Computed values

Crystal & Symmetry & System & Functional & Remark & Result \\
\hline
bare a-Al2O3 surface & - & surface Al atom (bonded to 4 O, and to Cl of the adsorbate; 1.0 Å below the adsorbate-free surface's top heavy atom) beside reacted SiCl4 (split into Cl2Si (on O) and 2 × Cl (on Al)), coverage = 0.90/nm2 & r2SCAN on r2SCAN+rVV10 geometries & one small patch, and a learned potential made the glass; other products may be lower & Bader charge on Al in the ground state 2.48 e; Bader charge of Al with the core hole (hole charge included) 2.87 e \\
cleavage of the Si–O bond in the Sn silicate model cluster Si(OH)3-OSn(OH)3 by aqueous H3PO4 & - & 1 M etchant, 3 more waters treated explicitly, associative channel & PBE0-D3(BJ)/SMD//B3LYP-D4 & this method missed its lab check; in ωB97M-V/SMD it lies below a neighboring minimum, so is no barrier from that side; includes the metal's uptake of water; the metal may hold too few waters; forms with a further bridge, which can be much lower, were left out & Gibbs energy ΔG of transition state 3 (hydrogen transfer step) with respect to infinitely separated reactants at 25 °C 11.9 kJ mol⁻¹; Gibbs free energy of the fourth transition state (H transfer) relative to the separated reactants at 25 °C 7.6 kJ mol⁻¹; Gibbs energy change from the separated reactants to the fifth transition state (Si–O bond rupture) at 25 °C 14.6 kJ mol⁻¹ \\
reaction Ru(chd)(CO)3* + O* → Ru(chd)(CO)2* + CO2* on Ru(10-11) & - & chd: 1,3-cyclohexadiene & harmonic transition-state theory on rev-vdW-DF2 & this method missed its lab check on barriers; only an estimate, as no saddle converged & log10 of the forward reaction rate per site in s⁻¹ at unit coverages and 200 °C -4.3; log10 of the forward reaction rate per site in s⁻¹ at unit coverages and 300 °C -1.2; log10 of the forward reaction rate per site in s⁻¹ at unit coverages and 400 °C 1.0; log10 of the reverse rate constant in s⁻¹ at 300 °C, per site at unit coverages 6.2 \\
AlN(0001) 2×2 (N adatoms, H-covered) & - & reaction SiH4(g) + H* → SiH3* + H2(g) (exchange with a surface group; the molecule's H atom bonds to the surface group's H atom, and the rest of the molecule stays on the surface) at a surface N adatom, 1.00 nm² supercell & r2SCAN+rVV10 & not checked against measurements; the product isn't quite the equation's & reaction energy to the adsorbed product state, referenced to the separated reactants, before desorption 2.27 eV \\
amorphous InGaZnO4 with a low mass density of 5.53 g cm⁻³ & - & O atom (bonded to 1 Ga and 2 Zn at 1.82 to 1.94 Å), non-defective cell, melt-quench realization 6 & r2SCAN with semicore states & such values missed their lab check; a learned potential made the glass & ¹⁷O quadrupole coupling C_Q (eQV_zz/h) 4.64 MHz \\
c-silicon & - & interstitial yttrium, minimum-energy configuration at every charge state & r²SCAN & the spin is unsure & ε(+1/+2) − Ev 0.33 eV; pressure coefficient of ε(+2/+1) − EV -15 meV/GPa; pressure coefficient of the depth of the (+2/+1) charge transition level below the conduction band edge -2 meV/GPa \\
a-Si3N4 with an areal density of 4.3 per nm² for NH2 and 4.3 per nm² for NH & - & reaction Ru(tmm)(CO)3 → Ru(tmm)(CO)2* + CO (Ru(tmm)(CO)3 = tricarbonyl(trimethylenemethane)ruthenium) at a full inhibitor layer of butyltrihydroxysilane (bound by Si(nBu)(OH)3 + NH2* → SiC4H11O3* + NH3; 3.4 per nm²), less one molecule per cell,, 1.16 nm² surface unit cell, gas-phase pressure of 10 Pa & transition-state theory on r2SCAN+rVV10 & not checked against measurements; its edge-sharing tetrahedra may be unusually reactive; one patch of a glass that a learned potential made; the reference layer relaxed to a lower form; the slab has a lower form; with estimated vibrations & log10 of the net rate per site in s⁻¹ at 150 °C, for this reaction in the absence of competing ones -18.5; log10 of the net rate per site in s⁻¹ at 250 °C, for this reaction in the absence of competing ones -15.0; log10 of the net rate per site in s⁻¹ at 350 °C, for this reaction in the absence of competing ones -12.6 \\
a-Nb2O5 & - & reaction Nb-O + H2O → Nb-OH + H-O of one molecule with one Nb-O bond, single site chosen for a low-energy TS and product: bond length 1.86 Å, Nb under attack bound to 5 O, departing O bound to 2 Nb with a bond angle of 110° & r2SCAN+rVV10 & a learned potential made the glass; other bonds change too; counted from a lower form of the glass & zero-point energy correction to the pre-reaction complex energy (relative to the free gas and the empty glass) 0.10 eV \\
the aqueous equilibrium [Co(H2O)6]²⁺ + C2H3N ⇌ [Co(C2H3N)(H2O)5]²⁺ + H2O & - & ligand, in any protonation state: acetonitrile & ωB97M-V/SMD//B3LYP-D4 with no outer waters & this method missed its lab check; the method's mean absolute error on like measurements is 8.1 log units & log10 of the association constant at 25 °C -0.5; standard Gibbs free energy change for the reaction at 25 °C 2.7 kJ mol⁻¹ \\
amorphous In-Ga-Zn oxide (In:Ga:Zn = 2:1:1) & - & Ga atom (bonded to 5 O; 3.30 Å from the defect) at interstitial H (charge +1; as a hydroxyl; nearest metals In at 2.5 Å, Ga at 2.7 Å, In at 2.7 Å, In at 2.8 Å and In at 3.1 Å) & LAK on r2SCAN geometries & such values missed their lab check; a learned potential made the glass & ⁷¹Ga quadrupolar coupling constant C_Q 14.0 MHz \\
amorphous HfF4 & - & reaction HfI* + 3 F* → Hf vacancy + HfF3I(g) at a top Hf atom (originally bonded to 6 F), 1.39 nm² cell & RPBE//r2SCAN+rVV10 & not checked against measurements; one site of one small amorphous model & ΔE_des of the etch product 0.48 eV \\
CoSi2 (cobalt disilicide) & Fm-3m & freestanding 0.71 nm (100) film, 5-atomic-layer slab, Si termination on both surfaces, ordered F overlayer adsorbed on the upper one at a coverage of 7.1 atoms/nm² & r²SCAN & this method missed its lab check on elements' work functions & average work function of the top and bottom surfaces 5.47 eV \\
bare Mo(110) & - & reaction Si(nPr)(OMe)3 → Si(nPr)(OMe)2* + OMe* (Si(nPr)(OMe)3 = trimethoxy(propyl)silane), 1.12 nm² cell & optB88-vdW//r2SCAN+rVV10 & not checked against measurements & reaction energy with the products still adsorbed and the surface annealed, referenced to the separated reactants -2.78 eV \\
oxygen vacancy (V_O) in amorphous indium gallium oxide with In:Ga = 2:1 & - & mean of the values at the individual sites & r²SCAN & a learned potential made the glass; not checked against measurements & smallest single-jump barrier for the vacancy to move, charge +2 0.51 eV \\
the gas-phase dissociative electron attachment e⁻ + ZrOBr → ZrBr + O⁻ & - & - & CCSD(T)//ωB97X-D3(BJ) & not checked against measurements; some of this molecule's thresholds have a large triples correction; a ground state's spin is unsure & thermochemical onset at 0 K 6.69 eV \\
Mo_1 on Al(111) & - & - & transition-state theory on r2SCAN+rVV10 & this method missed its lab check on barriers; functionals disagree on its spin; only a scale, as the barrier is under 3 kT & k_hop per path along the easiest direction (T = 250 °C) 3.2e+11 s⁻¹; k_hop per path along the easiest direction (T = 400 °C) 5.4e+11 s⁻¹ \\
wurtzite gallium nitride & P63mc & nitrogen-on-gallium antisite defect, spin-polarized, total moment 1 μB at charge state -1 and 2 μB at charge state -2 & r²SCAN & the spin is unsure & total mass-weighted distortion ΔQ (-1/-2) 1.44 amu^½ Å; maximum atomic displacement between charge states -1 and -2 0.15 Å \\
Si2N2O & Cmc21 & O on N's site next to a vacancy of N, charge +1, spin 1/2, about C1 symmetry, nucleus: Si with 1 O at 1.62 Å and 2 N at 1.71 to 1.73 Å, 3.31 Å from the atom with the most spin & PBEsol on HSE06 geometries & this charge is never the stable one & Voronoi spin population of the atom 0.150 electrons \\
the gas-phase ion-pair formation e⁻ + IrCp(CO)(SMe2) → Ir(CO)(SMe2)⁺ + Cp⁻ + e⁻ & - & - & B2GP-PLYP-D3(BJ)//ωB97X-D3(BJ) & not checked against measurements; a ground state's spin is unsure & thermochemical onset at 0 K 9.39 eV \\
monoclinic ZrO2, space group P21/c, doped with dysprosium (18.8% of cation sites) and containing 4.69% compensating oxygen vacancies & - & zero stress, one Zr26Dy6O61 special quasirandom structure (SQS) & PBEsol & not checked against measurements; the polar phase is strongly distorted; a more distorted form of the stress-free polar phase is lower & energy difference from the polar Pca2_1 phase, E − E(Pca2_1) -21.6 meV per formula unit \\
GaAs & F-43m & Cu on Ga's site at the Ga core of the 30° Shockley partial, Burgers vector 1/6⟨112⟩, line along ⟨110⟩, glide plane (111), core structure: glide set, with its core atoms paired along the line, one defect per 16.0 Å of line & r²SCAN & not checked against measurements & charge transition level ε(+1/0) in the bulk, relative to the VBM 0.01 eV; charge transition level ε(0/-1) in the bulk, relative to the VBM 0.12 eV; charge transition level ε(-1/-2) in the bulk, relative to the VBM 0.40 eV \\
TiN (titanium nitride) & Fm-3m & random distribution of titanium vacancies, concentration 12% on the titanium sublattice, 5.8 per 100 sites overall, frozen ions, orientationally averaged & r2SCAN + Kubo-Greenwood on PBEsol geometries & not checked against measurements & electrical resistivity in the T → 0 limit 64.4 μΩ·cm; specific residual resistivity of the defects ρ0/c 11 μΩ cm per % of sites \\
amorphous Ga-Zn-O with Ga:Zn = 5:1 & - & Ga atom (neighbours O at 1.81, 1.84, 1.86 and 1.87 Å; nearest metal Ga at 3.05 Å; 2.39 Å from the defect) at interstitial H (charge 0; as H on metal; nearest metals Ga at 2.0 Å, Ga at 2.4 Å, Ga at 2.9 Å, Ga at 3.0 Å and Ga at 3.0 Å) & LAK on r2SCAN geometries & a learned potential made the glass; the isotropic part lacks core polarization; this form is never the stable one in HSE06 & ⁶⁹Ga Fermi-contact hyperfine constant -39.4 MHz; smallest-magnitude principal value of the ⁶⁹Ga hyperfine tensor -37.6 MHz; principal value of A(⁶⁹Ga) with the second-largest magnitude -39.5 MHz; largest-magnitude principal value of the ⁶⁹Ga hyperfine tensor -41.2 MHz \\
gas-phase ion-pair formation e⁻ + AlMe(OEt) → Al(OEt)⁺ + CH3⁻ + e⁻ & - & - & PBE0-D3(BJ)//ωB97X-D3(BJ) & not checked against measurements & thermochemical onset at 0 K 10.10 eV \\
otherwise H-passivated 4H-SiC(0001) surface with bilayer-high steps & - & reaction CH3Cl(g) → CH3* + Cl* (dissociative adsorption; CH3 goes to the C atom and Cl to the Si atom) at an atom of a step's edge and a top atom bonded to it (bare C and bare Si), 2.62 nm² supercell & RPBE//r2SCAN+rVV10 & not checked against measurements & binding energy before reaction (negative if bound) -0.17 eV; overall reaction energy, from the separated reactants to the product -2.68 eV \\
cyclo[CCCCHCHCH](ads) → CCHCHCHCC(ads) on Rh(211) & - & - & rev-vdW-DF2 & this method missed its lab check; the barrier may be too low, as DFT didn't follow the whole path & intrinsic activation energy of the surface step, from the adsorbed reactant 0.52 eV \\
Ga-doped Cu Σ5 (310)[001] symmetric tilt grain boundary (fcc) & - & replacing the most tightly squeezed copper atom, one solute atom for every 0.81 nm² & r²SCAN & this method missed its lab check & E_seg relative to a substitutional site in bulk Cu (negative if bound) -0.18 eV \\
HF-induced Si–O bond scission of the Si(OH)3-OB(OH)3⁻ anion, a cluster model for borosilicate glass, in water & - & 1 M etchant, 3 more waters treated explicitly, associative channel & ωB97M-V/SMD//B3LYP-D4 & this method missed its lab check & largest free energy barrier at 25 °C measured from the reactants or any preceding minimum 59.9 kJ mol⁻¹; log10 of the per-bond transition state theory rate in s⁻¹ at 25 °C in 1 M etchant 2.3; log_10 of the second-order transition-state theory rate constant per bond in M⁻¹ s⁻¹ (25 °C, dilute limit) 2.7 \\
uncovered Ru(0001) vs. NH2/NH-terminated amorphous Si3N4 (4.3 and 4.3 per nm² respectively) & - & initial uptake of bis(ethylcyclopentadienyl)ruthenium after the inhibitor C6H6 (100 Pa; a full layer wherever it stays), partial pressure of the precursor: 10 Pa & transition-state theory on optB88-vdW//r2SCAN+rVV10 (no better than guessing on published processes) & r2SCAN+rVV10 missed its lab check on sticking probabilities; first steps on ideal surfaces, not a film's selectivity; one patch of a glass that a learned potential made; the slab has a lower form; this approach missed its lab check on selectivity; uptake on Ru(0001) is rough; uptake on Si3N4 is rough & log10 of the relative uptake rate on Ru(0001) versus Si3N4 at 150 °C 9.5 \\
amorphous In-Ga-Zn oxide (In:Ga:Zn = 5:1:6) & - & O atom (bonded to 1 In, 1 Ga and 1 Zn; 2.93 Å from the defect) at interstitial H (charge -1; as H on metal; nearest metals Zn at 1.6 Å, Zn at 1.7 Å, In at 2.7 Å, In at 3.4 Å and Ga at 3.6 Å) & LAK on r2SCAN geometries & such values missed their lab check; a learned potential made the glass; usually not the lowest form at this charge; includes a lasting rearrangement of the glass & ¹⁷O quadrupole coupling C_Q (eQV_zz/h) 4.13 MHz \\
tetragonal P42/nmc ZrO2 & - & epitaxially strained to the (001) plane of the polar phase at 0% biaxial strain, in its own lowest-energy orientation & r2SCAN+rVV10 & - & ρ 6.042 g/cm³; effective infrared-active mode frequency 201 1/cm \\
Hf0.5Zr0.5O2 in the monoclinic P21/c structure, Si content 3.12% of cation sites, uncompensated oxygen-vacancy content 3.12% of oxygen sites & - & zero stress, one Zr16Hf15SiO62 special quasirandom structure (SQS) & r2SCAN+rVV10 & - & ρ 7.748 g/cm³; effective infrared-active mode frequency 347 1/cm \\